α-cristobalite SiO2(101) with a single-silanol density of 4.9 nm⁻², band of the Si-O stretch of OH bonded to Si (mixed with the bend of OH bonded to Si; motion of the slab's own bonds; 6 modes per cell) at the reacting site before the step O-H* + SiMe3(NC4H8) → O-SiMe2(NC4H8)* + CH4, 1.6 nm² cell by rev-vdW-DF2 (remark: not checked against measurements) => infrared intensity (per cell, field normal to the surface) 400 km/mol
bare molybdenum (110) substrate, band of the Al-O stretch of O bonded to Al, C and two Mo (mixed with the rock of CH3 bonded to C; skeletal bend at Mo bonded to Al, 10 Mo and O; the lower in wavenumber of 2 such; one mode per cell) at the reacting site after the step AlMe2(OiPr) → AlMe(OiPr)* + Me*, 1.1 nm² cell by rev-vdW-DF2 (remark: not checked against measurements; the product may have lower forms) => infrared intensity (per cell, field normal to the surface) 0.6 km/mol
NH2/NH-terminated β-Si3N4(0001) (6.0 NH2 nm⁻², 6.0 NH nm⁻²), band of the symmetric N-H stretch of NH2 bonded to Si (one mode per cell) at the reacting site after the step N-H* + HfI4 → N-HfI3* + HI, 1.5 nm² cell by r²SCAN+rVV10 (remark: not checked against measurements; the product may have lower forms) => infrared intensity (per cell, field normal to the surface) 2.5 km/mol
hydroxylated (-111)-oriented monoclinic HfO2 surface with 2.3 × 10¹⁴ terminal and 2.3 × 10¹⁴ bridging OH per cm², band of the symmetric Mo-O stretch of O bonded to Hf and Mo (one mode per cell) at the reacting site after the step O-H* + MoO2Cl2 → O-MoO2Cl* + HCl, 1.3 nm² cell by DFT-PBEsol (remark: not checked against measurements; the product may have lower forms) => infrared intensity (per cell, field normal to the surface) 50 km/mol
bare Ru(0001), band of the umbrella of CH3 bonded to N (2 modes per cell) at the reacting site before the step SiMe3* → SiMe2* + Me* (earlier: SiMe3(NMe2) dissociates at its bond to NMe2), 1.0 nm² cell by DFT-PBEsol (remark: not checked against measurements) => infrared intensity (per cell, field normal to the surface) 2.4 km/mol
Si(100)-(2×1) surface made up of H–Si–Si–NH2 dimers with all NH2 groups on one side of the row, band of the bend of SiH bonded to three Si (2 modes per cell) at the reacting site before the step N-H* + Hf(NEtMe)4 → N-Hf(NEtMe)3* + HNEtMe, 1.2 nm² cell by r²SCAN+rVV10 (remark: not checked against measurements) => infrared intensity (per cell, field normal to the surface) 0.1 km/mol
TiN(111) with one monolayer of O continuing the lattice at the next N sites, every third O carrying H, band of the rock of CH3 bonded to Si (the 3rd highest in wavenumber of 3 such; one mode per cell) at the reacting site after the step O-H* + SiMe3(NMe2) → O-SiMe3* + HNMe2, 0.9 nm² cell by rev-vdW-DF2 (remark: not checked against measurements; an idealized termination; the product may have lower forms) => infrared intensity (per cell, field normal to the surface) 0.0 km/mol
(10-10) face of AlN whose topmost Al atoms each carry one OH and whose topmost N atoms each carry one H, band of the Si-O stretch of O bonded to Al and Si (mixed with the Al-O stretch of O bonded to Al and Si; one mode per cell) at the reacting site after the step O-H* + SiMe3(NMe2) → O-SiMe3* + HNMe2, 0.9 nm² cell by r²SCAN+rVV10 (remark: not checked against measurements; the product may have lower forms) => infrared intensity (per cell, field normal to the surface) 240 km/mol
amorphous InGaZnO4 surface with 6.9 OH groups per nm², band of the O-H stretch of hydrogen-bonded OH bonded to Ga and In (one mode per cell) at the reacting site before the step O-H* + AlMe3 → O-AlMe2* + CH4, 1.2 nm² cell by rev-vdW-DF2 (remark: not checked against measurements; one small patch, and a learned potential made the glass) => infrared intensity (per cell, field normal to the surface) 7.8 km/mol
clean p(2×2)-reconstructed Ge(100) surface with asymmetric dimers, band of the antisymmetric C-H stretch of CH2 bonded to C and N (the higher in wavenumber of 2 such; 2 modes per cell) at the reacting site after the step Hf(NEtMe)4 → Hf(NEtMe)3* + NEtMe*, 1.3 nm² cell by r²SCAN+rVV10 (remark: not checked against measurements; the product may have lower forms) => infrared intensity (per cell, field normal to the surface) 3.4 km/mol
α-Al2O3(0001) (hydroxylated, bridging OH: 15.3 nm⁻²), band of the Al-O stretch of OH bonded to two Al (one mode per cell) at the reacting site after the step O-H* + O-SiMe2(NMe2)* → (O)2SiMe2* + HNMe2 (earlier: SiMe2(NMe2)2 binds at O-H and loses NMe2 as HNMe2), 1.4 nm² cell by DFT-PBEsol (remark: not checked against measurements; the product may have lower forms; less sure, as it couples to atoms that were held) => infrared intensity (per cell, field normal to the surface) 18 km/mol